Computed values

crystal	space group	system	theory	result
Ag2Ga2SeS3	C2	-	AMSET without the carriers' screening of phonons (r2SCAN's bands fitted to HSE06's, with spin-orbit coupling)	mobility of electrons at 600 K by AMSET 109 cm²/(V s); peak power factor with electrons at 600 K by AMSET 4.5 μW/(cm K²); Seebeck coefficient with 10¹⁹ electrons per cm³ at 600 K by AMSET -180 μV/K; peak figure of merit with electrons at 600 K for an assumed lattice 0.22; mobility of electrons at 600 K by AMSET along the second-best axis 107 cm²/(V s); rate at which polar phonons scatter electrons in the pure crystal at 600 K 76.9 per ps
rhombohedral Ca₂Pd₃Ge	R3̄m	wavelength: 1240, thickness: 10	DFT (r2SCAN)	least plasma energy over polarisations 3.50 eV; ratio of the second-greatest to the greatest of the three principal plasma energies 0.66; reflectance at 1240 nm 69 %; plasmonic quality −ε1/ε2 at 1240 nm 0.10; lightness L* 83; redness a* -1
La3AsS6	Cmc21	-	a photodiode's simulation (drift-diffusion, with HSE06's gap and AMSET on r2SCAN's bands)	photodiode bandwidth 4.45 GHz; bandwidth-efficiency product 4.44 GHz; saturation current density 1068.8 A/cm²
monoclinic ScIn₂S₄	C2/m	-	DFT (r2SCAN)	density 4.13 g/cm³; energy above competing phases 66 meV/atom; cohesive energy 4.14 eV/atom